First-principles data

We ran DFT (LDA) on Heusler FeCo₂In [Fm-3m] and found that its density of states within about 0.4 eV of the Fermi level is 0.828 states/eV per atom, its spin polarisation near the Fermi level is -42.32 % and its largest spin moment on one atom is 2.757 μB.